With HSEsol, we obtain for V2PdAu [P4/mmm] a calculated band gap Eg of 0.0 eV. With DFT-r2SCAN, we obtain for Mg2Hg2ZnSe5 [Imm2] a hole effective mass (harmonic mean over directions) of 0.298 m0. With DFT-PBEsol, we obtain for Al5InP2As4 [P3m1] (+2% strain applied along the [1-100] axis) a calculated Eg (direct) of 1.031 eV. With G0W0+BSE, we obtain for paraelectric lithium tantalate a refractive index at λ = 589 nm from the Bethe–Salpeter equation of 2.395. As measured, LiTaO3 (trigonal, R3c) has a refractive index of 2.176 (at 633 nm). With revTPSS, we obtain for ScNiAl2 [Cmcm] a volume of 16 Å^3/atom. Calculations on cotunnite hafnium oxide [Pnma] (+1% strain applied along the [010] axis) with DFT-PBEsol yield a median of the optical transition energies of 8.752 eV, an energy relative to the unstrained structure of 0.778 meV per atom and a σ (uniaxial, tension positive) of 2.858 GPa. Calculations on YAuOS [Cmme] (ε_biax = +2% in the (001) plane, all other strains zero) with OFR2 yield a CBM effective mass of 1.13 m0. Calculations on TaRu [Cmcm] (on the lattice of TaCu) with DFT-r2SCAN (remark: doubtful) yield an average band velocity magnitude at EF of 3.634 10⁵ m/s. With PET-OMat-S (machine-learned potential), we obtain for Ti2Ru8Zn3InGa2 [I4/mmm] an elastic stiffness constant C44 of 97.54 GPa, a Poisson's ratio from the Hill-averaged bulk and shear moduli of 0.329, a longitudinal wave velocity of the polycrystalline aggregate of 5.402 km/s, an isotropic aggregate VS of 2.724 km/s and a Debye temperature from elastic constants of 373.8 K. With PET-MAD-S 1.6 (machine-learned potential), we obtain for Ca2N2Br [C2/c] a frequency of the lowest Γ-point optical mode (negative values denote imaginary frequencies) of 82.78 cm⁻¹. With SevenNet-l3i5 (machine-learned potential), we obtain for Ta6Te [C2/c] an incompressibility of 151 GPa. With DFT (LDA), we obtain for CdZn4Se3Te2 [Cm] (-0.8% biaxial strain parallel to (001)) a calculated band gap Eg of 0.5 eV. With GW (G₀W₀@HSE06), we obtain for SnGeO4 [Cmmm] (-1.2% biaxial strain in the (100) plane) a calculated band gap Eg of 4.0 eV. Calculations on WTe2F [R-3m] with MS-B86bl (remark: doubtful: it includes the strain energy of another functional's geometry) yield a ΔHf of -0.2 eV per atom. Calculations on CrSbF6 [R-3] with HSE03 yield a total magnetic moment per atom of 0.4 μB/atom. Calculations on Li2NbVS4 [P-6m2] with DFT-HSE06 yield a CBM effective mass of 0.55 m0. Calculations on Sc4ZrFe5 [P4/mmm] with DFT (LDA) yield a ΔHf of -0.2 eV per atom. With DFT (LDA), we obtain for Ba2SrGaO [P4/mmm] an electronic DOS in a window of about ±0.2 eV centered on the Fermi energy of 0.669 states/eV per atom, a Voigt–Reuss–Hill shear modulus of 25.32 GPa, a polycrystalline Young's modulus (Hill) of 63.98 GPa, an elastic stiffness constant C11 of 81.13 GPa, an elastic stiffness constant C12 of 16.76 GPa and an elastic stiffness constant C13 of 31.37 GPa. With DFT-PBEsol, we obtain for Ba2CdO3 [I4/mmm] (remark: without LO-TO splitting) a top zone-centre optical mode of 491 cm⁻¹. With r2SCAN+D3(BJ), we obtain for C8H8N2S2 [C2/c] (at 3 GPa) a CBM effective mass of 1.21 m0. With DFT (LDA), we obtain for MgSn2O3 [C2/m] (ε_biax = -3% in the (001) plane, all other strains zero) a hole effective mass (harmonic mean over directions) of 0.884 m0. With DFT-PBEsol, we obtain for RbCrSe2 [R-3m] a frequency of the lowest Γ-point optical mode (negative values denote imaginary frequencies) of 75.32 cm⁻¹. Calculations on MnCo2Al4 [R-3m] with DFT (LDA) (remark: doubtful: it includes the strain energy of another functional's geometry) yield a ΔHf of -0.4 eV per atom. Calculations on Nb2Ag [P4/nmm] with r2SCAN+rVV10 yield a ΔHf of 0.1 eV per atom. Calculations on Ni2CuSn [F-43m] with LDA (VWN) yield a calculated band gap Eg of 0.0 eV. With DFT-r2SCAN, we obtain for HfZrGa2 [C2] (-4.5% biaxial strain in the (100) plane) a cell parameter a of 20.87 angstrom, a unit cell dimension b of 5.198 angstrom, a cell length c of 5.198 angstrom, a density of 9.641 g/cm3, a mean nearest-neighbor separation of 2.572 angstrom and a distance from hafnium to the closest atom in its first coordination shell of 2.716 angstrom. Calculations on Cd4Pd6SnPb [C2/m] with DFT-r2SCAN yield a density of 11.12 g/cm3, a mean nearest-neighbor separation of 2.767 angstrom, a cell parameter a of 13.89 angstrom, a unit cell dimension b of 4.618 angstrom, a cell length c of 8.042 angstrom and a lattice parameter β (conventional cell) of 125.1 degrees. Calculations on Cs3YF6 [Fm-3m] with PBEsol+U yield a CBM effective mass of 0.47 m0. Calculations on BaSrScBiO6 [R3] with AK13 yield a calculated Eg (direct) of 2.523 eV. With DFT-HSE06, we obtain for AuCu2Al [F-43m] an electronic DOS in a window of about ±0.2 eV centered on the Fermi energy of 0.211 states/eV per atom and an average band velocity magnitude at EF of 15.16 10⁵ m/s. With DFT-r2SCAN, we obtain for ZnAl4As4Te [R3m] a hole effective mass (harmonic mean over directions) of 0.333 m0, a Voigt–Reuss–Hill shear modulus of 40.01 GPa, a polycrystalline Young's modulus (Hill) of 100.8 GPa, an elastic stiffness constant C11 of 131.7 GPa and an elastic stiffness constant C12 of 43.22 GPa. With r2SCAN+D3(BJ), we obtain for HfVSnS6 [P3m1] (magnetic moments reversed on every other (10-10) plane) (remark: doubtful: it includes the strain energy of another functional's geometry) an energy relative to the ferromagnetically initialized configuration of 63.97 meV per V atom.